Simulation summary

| Formula | Case | Theory | Remark | Result |
|---|---|---|---|---|
| zero-bias MIM junction of FE Hf0.5Zr0.5O2(001) (Pca2_1) with W(110) on both sides | 8-cation-layer film, cation-ordered, strained bcc W electrodes matching the film, abrupt single domain, cubic fluorite taken as zero polarization, Ti in place of W in the top electrode's first plane, the top interface at the tail of P | LDA on r2SCAN+rVV10 geometries | not checked against measurements | n-type barrier-height shift at the top interface compared with the unmodified one -0.34 eV |
| bare Ge(001)-2×1 surface | reaction GeH3SiH3(g) → GeH2SiH3* + H* (dissociative adsorption) at the two atoms of one dimer (bare Ge and bare Ge), surface supercell of 2.56 nm² | transition-state theory on RPBE//r2SCAN+rVV10 | r2SCAN+rVV10 missed its lab check on barriers | log10 of the reaction rate per free site in s⁻¹ from the gas at 1 Torr and 300 °C -5.1; log10 of the reaction rate per free site in s⁻¹ from the gas at 1 Torr and 400 °C -4.1; log10 of the reaction rate per free site in s⁻¹ from the gas at 1 Torr and 500 °C -3.4 |
| amorphous In-Zn oxide (In:Zn = 1:3) | O atom (bonded to 2 In and 2 Zn at 1.95 to 2.32 Å), defect-free, quenched sample 5 | LAK on r2SCAN geometries | such values missed their lab check; a learned potential made the glass | ¹⁷O C_Q 2.57 MHz |
| Al(CH3CH(CH2)CH3)2(Me-amd) adsorbed on Al/Cu-terminated θ-CuAl2(101) | Me-amd: N,N'-dimethylacetamidinate | optB88-vdW//rev-vdW-DF2 | the same calculation in rev-vdW-DF2 missed its lab check on binding energies | G_ads (harmonic), 10 Pa, 200 °C -0.13 eV; G_ads (harmonic), 10 Pa, 300 °C 0.19 eV; G_ads (harmonic), 10 Pa, 400 °C 0.52 eV |
| amorphous InZnO_x (In/Zn = 1/5) | Zn atom (bonded to 4 O; 3.38 Å from the defect) at an O vacancy (charge +2; the missing O was bonded to 4 Zn; nearest metals Zn at 1.9 Å, Zn at 1.9 Å, Zn at 2.1 Å, Zn at 2.3 Å and Zn at 3.4 Å) | HSE06 on r2SCAN geometries | such values missed their lab check; a learned potential made the glass; includes a lasting rearrangement of the glass | zinc-67 quadrupolar coupling C_Q 19.2 MHz |
| aqueous cleavage of the Si-O bond of Si(CH3)2-O in the ring Si(CH3)2O(SiH2O)3 (a cluster model of a low-k organosilicate) by HF with H3O⁺ | direct mechanism with no adduct intermediate, 3 additional explicit waters, preformed etchant complex at 1 mol/L | ωB97M-V/SMD//B3LYP-D4 | this method missed its lab check; the change with temperature is unreliable | Δ‡G at 80 °C (greatest increase from the reactants or any preceding local minimum) 98.4 kJ mol⁻¹; log10 k (Eyring, per bond, k in s⁻¹, 80 °C, 1 M preassociated etchant) -1.7 |
| amorphous In-Ga-Zn oxide (In:Ga:Zn = 3:1:1) | In atom (bonded to 4 O and 1 H; to 5 O without the defect; 1.93 Å from the defect) at an O vacancy holding one H (charge -1; as H on metal; the missing O was bonded to 2 In, 1 Ga and 1 Zn; nearest metals Zn at 2.0 Å, Ga at 2.1 Å, In at 2.3 Å, In at 2.5 Å and In at 3.2 Å) | HSE06 on r2SCAN geometries | such values missed their lab check, which had only other elements; a learned potential made the glass; it may ionize in a larger cell; metals trap two of the electrons, and in HSE06 such forms are almost never as stable as charge +1 | ¹¹⁵In nuclear quadrupole coupling constant (C_Q) -229 MHz |
| non-polar orthorhombic (Pbcn) Hf0.5Zr0.5O2 with Se on 1.56% of the anion sites | fully relaxed Hf16Zr16O63Se supercell, one special quasi-random structure | r2SCAN+rVV10 | - | effective coordination number of hafnium 5.8; average bond length lav of Hf 2.082 angstrom; effective coordination number of zirconium 5.6; average bond length lav of Zr 2.103 angstrom; effective coordination number of oxygen 2.9; average bond length lav of O 2.092 angstrom |